Calculated properties

PET-OMAD-S (machine-learned potential) predicts that NbVO5 (space group Cm) has a cell volume per atom of 13 Å^3/atom.